* amorphous InGaZnO4 of low density (5.24 g/cm³), Zn atom (bonded to 4 O; 3.01 Å from the defect) at interstitial H (charge -1; as H on metal; nearest metals In at 1.8 Å, In at 1.9 Å, Zn at 2.8 Å, Zn at 3.0 Å and Zn at 3.3 Å): HSE06 on r2SCAN geometries (remark: such values missed their lab check; a learned potential made the glass; usually not the lowest form at this charge; includes a lasting rearrangement of the glass) ⁶⁷Zn quadrupole coupling constant (C_Q) -46.4 MHz